Computed values

Si dangling bond (backed by three C) with added NH2 near the interface of nitrided SiO2 on the polar faces of 4H-SiC, 0.7 Å into the 4H-SiC from interface 1, the Si face, (0001), of 4H-SiC against nitrided SiO2 by HSE (remark: one site in one model; the site was built around H, so may be tight; a lower structure may be missing; its depth differs with its charge; not checked against measurements) → Eb (positive if bound) relative to an isolated NH2 radical at fixed charge 0 4.43 eV, binding energy (positive if bound) relative to a free NH2 radical (Fermi level at the VBM of 4H-SiC) 2.90 eV, binding energy (positive if bound) relative to a free NH2 radical (Fermi level at mid-gap of 4H-SiC) 4.43 eV, binding energy (positive if bound) relative to a free NH2 radical (Fermi level at the CBM of 4H-SiC) 4.13 eV
N adatom on Ru(0001) with 1.9 1,3-cyclohexadiene molecules per nm² preadsorbed, 1.59 nm² cell, chd: 1,3-cyclohexadiene by rev-vdW-DF2 (remark: this method missed its lab check on clean surfaces; the clean surface's cell may differ in width) → change in adsorption energy relative to the clean surface (positive = weaker binding) 0.08 eV
alpha-Al2O3 [R-3c], Ge on Al's site next to Hf on Al's site, charge -2 by r²SCAN (remark: such values missed their lab check) → initial-state O 1s core-level shift (CLS) in binding energy vs. pristine bulk, mean over 3 atoms 2.0 Å from the defect centre -1.36 eV, initial-state O 1s core-level shift (CLS) in binding energy vs. pristine bulk, mean over 3 atoms 2.6 Å from the defect centre -1.06 eV, initial-state O 1s core-level shift (CLS) in binding energy vs. pristine bulk, mean over 3 atoms 3.2 Å from the defect centre -0.94 eV, initial-state chemical shift of the oxygen 1s binding energy for one atom 4.2 Å from the centre of the defect, referenced to the perfect lattice -0.32 eV, initial-state O 1s core-level shift (CLS) in binding energy vs. pristine bulk, mean over 3 atoms 6.1 Å from the defect centre -1.21 eV
Al(C2H5)2Cp adsorbed on Al-terminated NiAl(100) by r2SCAN+rVV10//rev-vdW-DF2 (remark: the same calculation in rev-vdW-DF2 missed its lab check; an adsorbate's ring lies on the surface, and has nearly left its metal) → formation energy (against Al(C2H5)2Cp(g)) -3.04 eV, formation energy (reference species: Al(s), CH4(g), H2(g)) 6.63 eV
O-deficient site (V_O) with added N close to the a-HfO2/a-InGa3Zn2O8 interface, 2.0 Å into the amorphous HfO2 from interface 1 by r²SCAN (remark: one site in one model; the defect moves or rebonds away from this site; includes a wider rearrangement of the stack; the same calculation in HSE06 missed its lab check) → Et − Ev (+5/+4), a-InGa3Zn2O8 1.08 eV
Ni(111) with 1.2×10¹⁴ Br/cm² on its terrace, etch step *NiBr + *Br → NiBr2(g) (the Ni is an adatom, and takes Br from the terrace), 0.83 nm² cell by RPBE//r2SCAN+rVV10 (remark: not checked against measurements) → ΔE_rxn before desorption of the products -0.11 eV
reaction of HF2⁻ with SiF3-SiH2CH3 in water breaking the Si-Si bond (cluster model of carbon-doped Si), 3 further explicit waters, etchant at 1 mol/L, associative path by B3LYP-D4/C-PCM (remark: this method missed its lab check) → free energy rise between the two structures that determine the ωB97M-V barrier (25 °C) 101.5 kJ mol⁻¹
In2O3 (amorphous), O atom (neighbours In at 2.07 Å (which has 4 O), In at 2.11 Å (5 O), In at 2.14 Å (5 O); 2.1 Å from the defect) at an O vacancy (charge +2; the missing O was bonded to 4 In; nearest metals In at 2.2 Å, In at 2.6 Å, In at 2.7 Å, In at 2.8 Å and In at 3.6 Å), 1 eV broadening, energy scale calibrated to ZnO's measured peak by LAK with a full core hole on r2SCAN geometries (remark: such values missed their lab check; a learned potential made the glass; includes a lasting rearrangement of the glass) → O K-edge XANES onset energy at σ = 0.25 Mb 531.46 eV, O K-edge XAS centroid (528–548 eV) 537.83 eV, 1st peak energy in O K-XANES (of 3 peaks) 533.1 eV, O K-edge absorption peak energy (2nd of 3 peaks) 539.0 eV, energy position of peak 3 of 3 in the O K-edge absorption spectrum 544.4 eV
N vacancy decorated with 2 H atoms in the interfacial region of Si3N4 on the polar faces of Al0.25Ga0.75N, 1.2 Å into the amorphous Si3N4 from interface 1, the metal face, (0001), of Al0.25Ga0.75N against Si3N4 by r²SCAN (remark: one site in one model; one charge is only metastable; the glass itself may hold the carrier; the same calculation in HSE06 missed its lab check) → defect transition level (+2/+1) above EV of Al0.25Ga0.75N 0.35 eV, defect transition level (+1/0) above EV of Al0.25Ga0.75N 3.35 eV
monoclinic ZrO2 [P21/c], Sr on Zr's site next to Ta on Zr's site, charge 0, spin 1/2, about C1 symmetry, nucleus: O with 2 Zr at 2.04 to 2.10 Å, 1 O at 2.09 Å and 1 Sr at 2.38 Å, with the most spin by r2SCAN on HSE06 geometries (remark: this charge is never the stable one) → nuclear quadrupole coupling constant of ¹⁷O -8.06 MHz, Voronoi spin population of the atom 0.517 electrons
amorphous Ga-Zn-O with Ga:Zn = 5:1, O atom (bonded to 3 Ga; 2.89 Å from the defect) at interstitial H (charge -1; as a hydroxyl; nearest metals Ga at 2.4 Å, Ga at 2.6 Å, Zn at 2.6 Å, Ga at 2.7 Å and Zn at 2.9 Å) by HSE06 on r2SCAN geometries (remark: such values missed their lab check; a learned potential made the glass; metals trap two of the electrons; includes a lasting rearrangement of the glass) → ¹⁷O quadrupolar coupling constant C_Q 5.84 MHz
polar orthorhombic HfO2 (space group 29) with cation-site In at 6.25% and compensating O vacancies on 1.56% of the O sublattice, (111) film at +2% biaxial strain, one quasi-random Hf30In2O63 cell, uniform polarization reversal through the tetragonal structure by r2SCAN+rVV10 (remark: this method missed its lab check; the tetragonal structure is distorted; real films switch at far lower fields) → forward-switching intrinsic Ec, from the steepest gradient of the energy–polarization path 12.4 MV/cm, intrinsic Ec from the steepest slope of the path (backward) 15.0 MV/cm
amorphous In-Ga-O with In:Ga = 2:1, O atom (bonded to 3 In and 1 Ga; 3.10 Å from the defect) at interstitial H (charge +1; as a hydroxyl; nearest metals In at 2.5 Å, In at 2.5 Å, In at 2.8 Å, In at 3.0 Å and In at 3.1 Å) by LAK on r2SCAN geometries (remark: such values missed their lab check; a learned potential made the glass; the sign means little, as η is near 1) → ¹⁷O quadrupolar coupling constant C_Q 2.77 MHz
the reaction Nb(CH3)3Cl2* → Nb(CH3)2Cl2* + CH3* on Si-terminated NbSi2(10-12) precovered with 5.2 I per nm², 1.53 nm² cell by optB88-vdW//rev-vdW-DF2 (remark: the same calculation in rev-vdW-DF2 missed its lab check on clean surfaces' barriers; the layer rearranges into a higher form than its reference, and a lower one may exist) → activation barrier relative to the adsorbed reactant 2.48 eV, apparent activation barrier, referenced to the gas-phase reactant 1.66 eV
adsorbate-free Rh(111), band of the symmetric Rh-Si stretch of SiH bonded to three Rh (one mode per cell) at the reacting site after the step SiH2Cl* → SiH2* + Cl* (earlier: SiH2Cl2 dissociates at its bond to Cl), 1.0 nm² cell by rev-vdW-DF2 (remark: not checked against measurements; the product may have lower forms) → absolute IR intensity A per cell (E-field perpendicular to the surface) 2.3 km/mol
single Cu atom adsorbed at the B step edge (triangular microfacet) of Re(0001) by GGA-PBEsol (remark: the same calculation in r2SCAN+rVV10 missed its lab check on metal adatoms) → adatom binding energy at the foot of the step, relative to the free atom (negative if bound) -4.147 eV